Calculated properties

## AgCuCdSiSe4 in I-4
r²SCAN results
remark: without LO-TO splitting
top zone-centre optical mode: 400 cm^-1

## Zr₃MnO in Pm3̄m, no. 221, uniaxially strained by -2% along [110]
CHGNet 0.3.0 (machine-learned potential) results
remark: without LO-TO splitting
top zone-centre optical mode: 476 cm^-1

## Ca₂LaNbO₆ in R3, no. 146, (0001) in-plane biaxial strain of +2%
PBEsol results
remark: without LO-TO splitting
top zone-centre optical mode: 700 cm^-1

## full-Heusler Co₂MnSn
HSE12s results
remark: doubtful; without LO-TO splitting
top zone-centre optical mode: 206 cm^-1

## PdRuF₆ in R3̄, no. 148, (0001) in-plane biaxial strain of -1%
SevenNet-0 (machine-learned potential) results
remark: without LO-TO splitting
top zone-centre optical mode: 500 cm^-1

## Zn2SeTe in P3m1
Stillinger-Weber (force field) results
remark: without LO-TO splitting
top zone-centre optical mode: 314 cm^-1

## ordered GeS₀.₂₅Se₀.₂₅Te₀.₅ in R3m, no. 160, (0001) in-plane biaxial strain of -1%
PET-OMat-S (machine-learned potential) results
remark: without LO-TO splitting
top zone-centre optical mode: 237 cm^-1

## HfFeNiSi2 in I-4m2, -2.4% uniaxial strain along [001]
AM05 results
remark: without LO-TO splitting
top zone-centre optical mode: 562 cm^-1

## CuIn2AsSe2 in I-4m2
r²SCAN results
remark: without LO-TO splitting
top zone-centre optical mode: 221 cm^-1

## BaTiAs₂O₈ in C2/m, no. 12
r²SCAN results
remark: without LO-TO splitting
top zone-centre optical mode: 946 cm^-1

## Ba₂CuO₃ in Immm, no. 71, uniaxially strained by -1% along [001]
PET-MAD-S 1.6 (machine-learned potential) results
remark: without LO-TO splitting
top zone-centre optical mode: 475 cm^-1

## HfZr₂VN₄ in Pmmm, no. 47
SevenNet-0 (machine-learned potential) results
remark: without LO-TO splitting
top zone-centre optical mode: 533 cm^-1

## RbLiWO₄ in I4̄, no. 82, -3.6% [001] uniaxial strain, lateral dimensions fixed
PBEsol results
remark: without LO-TO splitting
top zone-centre optical mode: 945 cm^-1

## BaMg2InGa in I4mm
PBEsol results
remark: without LO-TO splitting
top zone-centre optical mode: 218 cm^-1

## YGaCO in R3̄m, no. 166
MACE-MPA-0 (machine-learned potential) results
remark: without LO-TO splitting
top zone-centre optical mode: 560 cm^-1

## CdZn4SeTe4 in R3m, +2.4% biaxial strain in the (10-10) plane
r²SCAN results
remark: without LO-TO splitting
top zone-centre optical mode: 210 cm^-1

## K₂ZnGeCl₆ in R3, no. 146, (101̄0) in-plane biaxial strain of +1.5%
r²SCAN results
remark: without LO-TO splitting
top zone-centre optical mode: 349 cm^-1

## SrAuSi in P6̄m2, no. 187
HSE06 results
remark: without LO-TO splitting
top zone-centre optical mode: 273 cm^-1

## ordered Au₂AgZn₀.₅Cd₀.₅ in I4/mmm, no. 139, +3% [110] uniaxial strain, lateral dimensions fixed
r²SCAN results
remark: without LO-TO splitting
top zone-centre optical mode: 146 cm^-1

## Ti2TaMoC4 in P2/m
PET-OMat-S (machine-learned potential) results
remark: without LO-TO splitting
top zone-centre optical mode: 724 cm^-1

## Ge2BiGaTe5 in Cm
PBEsol results
remark: doubtful: differences from other cells or methods may come from unequal k-meshes, smearings or other settings; without LO-TO splitting
top zone-centre optical mode: 192 cm^-1

## CuIr₂ in P3̄m1, no. 164
PET-OMat-S (machine-learned potential) results
remark: without LO-TO splitting
top zone-centre optical mode: 237 cm^-1

## BaSeO₃ in P2₁/m, no. 11
PBEsol results
remark: without LO-TO splitting
top zone-centre optical mode: 781 cm^-1

## ordered In₀.₅Al₀.₅P₀.₇₅As₀.₂₅ in R3m, no. 160
r²SCAN results
remark: without LO-TO splitting
top zone-centre optical mode: 440 cm^-1

## MgGeN₂ in R3m, no. 160
r²SCAN results
remark: without LO-TO splitting
top zone-centre optical mode: 837 cm^-1

## Ta₂MnRu in Fm3̄m, no. 225
r²SCAN results
remark: without LO-TO splitting
top zone-centre optical mode: 238 cm^-1

## ordered In₀.₇₅Ga₀.₂₅As₀.₂₅Sb₀.₇₅ in Pm, no. 6
PBEsol results
remark: without LO-TO splitting
top zone-centre optical mode: 208 cm^-1

## YK₂BiSeS₃ in Pm, no. 6, constrained to the YTl₂BiSeS₃ lattice
PBEsol results
remark: without LO-TO splitting
top zone-centre optical mode: 253 cm^-1

## SrMgAu₂Ga₂ in P3̄m1, no. 164
PBEsol results
remark: without LO-TO splitting
top zone-centre optical mode: 228 cm^-1

## Ga₂GeTe in I4̄2d, no. 122, (001) in-plane biaxial strain of +2%
r²SCAN results
remark: without LO-TO splitting
top zone-centre optical mode: 283 cm^-1

## Fr₂KAsH₂F₄ in I4/mmm, no. 139
HSE06 results
remark: without LO-TO splitting
top zone-centre optical mode: 1209 cm^-1

## RbK₂NbO₄ in I4̄2m, no. 121
PBEsol results
remark: without LO-TO splitting
top zone-centre optical mode: 800 cm^-1